Calculated properties

[LDA] Mg3Au2In (space group P4/mmm, no. 123), (110) surface plane, 9.4 Å thick film: surface energy = 1.05 J/m²
[LDA] CrZrCN (space group R3m, no. 160) (remark: not the ground state): density of states within about 0.2 eV of the Fermi level = 0.575 states/eV per atom, mean Fermi velocity = 3.032 10⁵ m/s, spin polarisation near the Fermi level = 52.44 %, largest spin moment on one atom = 2.300 μB
[HSE] BaTaSbO6 (space group P312): elastic Debye temperature = 339.0 K
[EAM (force field)] PtPd2Al (space group I4/mcm, no. 140) (remark: doubtful; without LO-TO splitting): highest zone-center phonon = 291 cm⁻¹